MgCl2, sheet, -0.5% biaxial strain in its plane | PET-MAD-S 1.6 (machine-learned potential) (remark: without LO-TO splitting) | maximum zone-center phonon frequency (no LO-TO splitting) 394 1/cm
Cu2NiAl3 in P4/mmm | PET-OMat-S (machine-learned potential) (remark: without LO-TO splitting) | maximum zone-center phonon frequency (no LO-TO splitting) 348 1/cm
Sc4CuZnGa2 in R-3m | PET-OMat-S (machine-learned potential) (remark: without LO-TO splitting) | maximum zone-center phonon frequency (no LO-TO splitting) 230 1/cm
Ca2Ni4AgAs3 in P-4m2 | PET-OMat-S (machine-learned potential) (remark: without LO-TO splitting) | maximum zone-center phonon frequency (no LO-TO splitting) 264 1/cm
ZrMo4Se10 in P-3m1 | rVV10 (remark: without LO-TO splitting) | maximum zone-center phonon frequency (no LO-TO splitting) 277 1/cm
CuAuSn in R-3m | PET-OMat-S (machine-learned potential) (remark: without LO-TO splitting) | maximum zone-center phonon frequency (no LO-TO splitting) 183 1/cm
Fe2Co2Ni3 in Cmmm | EAM (force field) (remark: without LO-TO splitting) | maximum zone-center phonon frequency (no LO-TO splitting) 335 1/cm
Y6Ga3O2 in I4/mmm | SevenNet-l3i5 (machine-learned potential) (remark: without LO-TO splitting) | maximum zone-center phonon frequency (no LO-TO splitting) 320 1/cm
LuGeSi in Cmcm | MACE-MPA-0 (machine-learned potential) (remark: without LO-TO splitting) | maximum zone-center phonon frequency (no LO-TO splitting) 367 1/cm
C2H12F6N6Ti in C2/m, at 2 GPa | PET-OMat-S+D3(BJ) (machine-learned potential) (remark: without LO-TO splitting) | maximum zone-center phonon frequency (no LO-TO splitting) 3488 1/cm
AgNaTa2O6 in Amm2 | PBEsol (remark: without LO-TO splitting) | maximum zone-center phonon frequency (no LO-TO splitting) 883 1/cm
KTiTe2 in R3m | HSE06 (remark: without LO-TO splitting) | maximum zone-center phonon frequency (no LO-TO splitting) 252 1/cm